{"compound": "Al(CH3)I2(ads) → AlI2(ads) + CH3(ads) on Al3Ta(110) with Al termination", "method": "harmonic transition-state theory on r2SCAN+rVV10//rev-vdW-DF2", "remark": "the same calculation in rev-vdW-DF2 missed its lab check on barriers; the saddle has no imaginary mode on a rigid slab", "log₁₀ of the forward rate constant kf (s⁻¹) at 200 °C": 5.6, "log₁₀ of the forward rate constant kf (s⁻¹) at 300 °C": 6.8, "log₁₀ of the forward rate constant kf (s⁻¹) at 400 °C": 7.7, "lg(k_rev/s⁻¹) at 300 °C, site-normalised, unit coverages": 10.9, "log10 of the reaction probability per gas-surface collision at 300 °C": 0.0}
{"compound": "AlO* + * → Al* + O* on Mo(111), with * a surface site", "method": "harmonic transition-state theory on RPBE//rev-vdW-DF2", "remark": "the barrier may be too low, as DFT didn't follow the whole path", "log₁₀ of the forward rate constant kf (s⁻¹) at 200 °C": 7.9, "log₁₀ of the forward rate constant kf (s⁻¹) at 300 °C": 8.8, "log₁₀ of the forward rate constant kf (s⁻¹) at 400 °C": 9.4, "lg(k_rev/s⁻¹) at 300 °C, site-normalised, unit coverages": 10.0}
{"compound": "reaction Ni(NO)* → Ni* + NO* on Ni-terminated δ-Ni2Si(100) (axes b < a < c)", "method": "harmonic transition-state theory on optB88-vdW//rev-vdW-DF2", "remark": "the same calculation in rev-vdW-DF2 missed its lab check on barriers; an earlier saddle may be higher", "log₁₀ of the forward rate constant kf (s⁻¹) at 200 °C": 8.0, "log₁₀ of the forward rate constant kf (s⁻¹) at 300 °C": 8.7, "log₁₀ of the forward rate constant kf (s⁻¹) at 400 °C": 9.1, "lg(k_rev/s⁻¹) at 300 °C, site-normalised, unit coverages": 9.7}
{"compound": "reaction Ti(CH3NCH2)* → Ti* + CH3NCH2* on Si-terminated TiSi(210) (axes b < c < a)", "method": "harmonic transition-state theory on optB88-vdW//rev-vdW-DF2", "remark": "the same calculation in rev-vdW-DF2 missed its lab check on barriers", "log₁₀ of the forward rate constant kf (s⁻¹) at 200 °C": 0.2, "log₁₀ of the forward rate constant kf (s⁻¹) at 300 °C": 2.5, "log₁₀ of the forward rate constant kf (s⁻¹) at 400 °C": 4.1, "lg(k_rev/s⁻¹) at 300 °C, site-normalised, unit coverages": 9.8}
{"compound": "CH3C(CH)O* + O* → CH3C(C)O* + OH* step on the (111) surface of Ni", "method": "harmonic transition-state theory on rev-vdW-DF2", "remark": "this method missed its lab check on barriers", "log10(kf/s⁻¹) at 200 °C, per site at unit coverages": 0.5, "log10(kf/s⁻¹) at 300 °C, per site at unit coverages": 2.7, "log10(kf/s⁻¹) at 400 °C, per site at unit coverages": 4.2, "lg(k_rev/s⁻¹) at 300 °C, site-normalised, unit coverages": 4.2}
{"compound": "reaction cymene* + O* → cyclo[C(CH(CH2)(CH3))CHCHC(CH3)CHCH]* + OH* on Ru(10-15)", "system": "cymene: p-cymene", "method": "harmonic transition-state theory on r2SCAN+rVV10//rev-vdW-DF2", "remark": "the same calculation in rev-vdW-DF2 missed its lab check on barriers", "log10(kf/s⁻¹) at 200 °C, per site at unit coverages": -2.4, "log10(kf/s⁻¹) at 300 °C, per site at unit coverages": 0.3, "log10(kf/s⁻¹) at 400 °C, per site at unit coverages": 2.2, "lg(k_rev/s⁻¹) at 300 °C, site-normalised, unit coverages": -0.2}
{"compound": "AlCl3I* → AlCl3* + I* on Al/Sc-terminated Al3Sc(111)", "method": "harmonic transition-state theory on r2SCAN+rVV10//rev-vdW-DF2", "remark": "the same calculation in rev-vdW-DF2 missed its lab check on barriers", "log₁₀ of the forward rate constant kf (s⁻¹) at 200 °C": 10.3, "log₁₀ of the forward rate constant kf (s⁻¹) at 300 °C": 10.6, "log₁₀ of the forward rate constant kf (s⁻¹) at 400 °C": 10.9, "lg(k_rev/s⁻¹) at 300 °C, site-normalised, unit coverages": 4.0}
{"compound": "reaction Al(CH3CH(CH2)CH3)2(acac)* → Al(CH3CH(CH2)CH3)2* + acac* on Al-terminated θ-CuAl2(001)", "system": "acac: acetylacetonate", "method": "harmonic transition-state theory on rev-vdW-DF2", "remark": "this method missed its lab check on barriers; DFT didn't follow the whole path", "log₁₀ of the forward rate constant kf (s⁻¹) at 200 °C": -2.0, "log₁₀ of the forward rate constant kf (s⁻¹) at 300 °C": 0.9, "log₁₀ of the forward rate constant kf (s⁻¹) at 400 °C": 3.0, "log10 of the reaction probability per gas-surface collision at 300 °C": -2.4}
{"compound": "the reaction MoNCl2* + H* → MoNCl* + HCl* on Mo/N-terminated β-Mo2N(001)", "method": "harmonic transition-state theory on optB88-vdW//rev-vdW-DF2", "remark": "the same calculation in rev-vdW-DF2 missed its lab check on barriers; probably too high; no saddle, and the path may rise further", "log10(kf/s⁻¹) at 200 °C, per site at unit coverages": -10.4, "log10(kf/s⁻¹) at 300 °C, per site at unit coverages": -5.9, "log10(kf/s⁻¹) at 400 °C, per site at unit coverages": -2.8, "lg(k_rev/s⁻¹) at 300 °C, site-normalised, unit coverages": 8.3}
{"compound": "*H2O → *OH + *H on TaSi2(10-12) (Si-terminated)", "method": "harmonic transition-state theory on rev-vdW-DF2", "remark": "this method missed its lab check on barriers; the surface itself rearranges", "log₁₀ of the forward rate constant kf (s⁻¹) at 200 °C": 9.0, "log₁₀ of the forward rate constant kf (s⁻¹) at 300 °C": 9.4, "log₁₀ of the forward rate constant kf (s⁻¹) at 400 °C": 9.8, "lg(k_rev/s⁻¹) at 300 °C, site-normalised, unit coverages": 0.7, "log10 of the reaction probability per gas-surface collision at 300 °C": -2.4}
{"compound": "SiCl(CH3)3(ads) → Si(CH3)3(ads) + Cl(ads) on the Co(0001) surface", "method": "harmonic transition-state theory on rev-vdW-DF2", "remark": "this method missed its lab check on barriers", "log₁₀ of the forward rate constant kf (s⁻¹) at 200 °C": 5.5, "log₁₀ of the forward rate constant kf (s⁻¹) at 300 °C": 6.6, "log₁₀ of the forward rate constant kf (s⁻¹) at 400 °C": 7.4, "lg(k_rev/s⁻¹) at 300 °C, site-normalised, unit coverages": -0.2, "log10 of the reaction probability per gas-surface collision at 300 °C": -4.9}
{"compound": "breakdown of Ir(CH2CHCH2)(CO)2 already adsorbed on Al/Ir-terminated IrAl(110) into Ir(CH2CHCH2)(CO)* and CO*", "method": "harmonic transition-state theory on r2SCAN+rVV10//rev-vdW-DF2", "remark": "the same calculation in rev-vdW-DF2 missed its lab check on barriers", "log₁₀ of the forward rate constant kf (s⁻¹) at 200 °C": 10.0, "log₁₀ of the forward rate constant kf (s⁻¹) at 300 °C": 10.5, "log₁₀ of the forward rate constant kf (s⁻¹) at 400 °C": 10.8, "lg(k_rev/s⁻¹) at 300 °C, site-normalised, unit coverages": 5.0}
{"compound": "the reaction CF3C(O)2CHC(CF3)O* → hfac* + O* on Rh(111)", "system": "hfac: hexafluoroacetylacetonate", "method": "harmonic transition-state theory on optB88-vdW//rev-vdW-DF2", "remark": "the same calculation in rev-vdW-DF2 missed its lab check on barriers", "log₁₀ of the forward rate constant kf (s⁻¹) at 200 °C": 10.0, "log₁₀ of the forward rate constant kf (s⁻¹) at 300 °C": 10.5, "log₁₀ of the forward rate constant kf (s⁻¹) at 400 °C": 10.8, "lg(k_rev/s⁻¹) at 300 °C, site-normalised, unit coverages": 3.1}
{"compound": "the reaction H2O* + O* → 2 OH* on Si-terminated NbSi2(10-12)", "method": "harmonic transition-state theory on optB88-vdW//rev-vdW-DF2", "remark": "the same calculation in rev-vdW-DF2 missed its lab check on barriers; the surface itself rearranges", "log10(kf/s⁻¹) at 200 °C, per site at unit coverages": 10.0, "log10(kf/s⁻¹) at 300 °C, per site at unit coverages": 10.2, "log10(kf/s⁻¹) at 400 °C, per site at unit coverages": 10.3}
{"compound": "the reaction SiBr2N(CH3)2* → N(CH3)2* + SiBr2* on Si-terminated C54-TiSi2(111)", "method": "harmonic transition-state theory on optB88-vdW//rev-vdW-DF2", "remark": "the same calculation in rev-vdW-DF2 missed its lab check on barriers", "log₁₀ of the forward rate constant kf (s⁻¹) at 200 °C": 7.2, "log₁₀ of the forward rate constant kf (s⁻¹) at 300 °C": 8.4, "log₁₀ of the forward rate constant kf (s⁻¹) at 400 °C": 9.2, "lg(k_rev/s⁻¹) at 300 °C, site-normalised, unit coverages": 11.0}
{"compound": "the reaction HCO* → CH* + O* on Si-terminated Mo3Si(110)", "method": "harmonic transition-state theory on r2SCAN+rVV10//rev-vdW-DF2", "remark": "the same calculation in rev-vdW-DF2 missed its lab check on barriers", "log₁₀ of the forward rate constant kf (s⁻¹) at 200 °C": 9.6, "log₁₀ of the forward rate constant kf (s⁻¹) at 300 °C": 10.2, "log₁₀ of the forward rate constant kf (s⁻¹) at 400 °C": 10.6, "lg(k_rev/s⁻¹) at 300 °C, site-normalised, unit coverages": 1.7}